First-principles data

Calculations on atomic N adsorbed on hydroxylated rutile SnO2(110), with 4.7 terminal OH and 4.7 bridging OH per nm² (0.78/nm² coverage) with r2SCAN+rVV10 (remark: the gap nearly closes, so it's sensitive to the cell and method; a lower structure may have been missed; at best metastable, as a reacted form is lower in r2SCAN+rVV10; a bond of the surface opens) yield a minimum N-O distance between adsorbate N and surface O of 1.26 Å and a minimum H-bond length, surface O-H···N (H···acceptor distance) of 1.76 Å.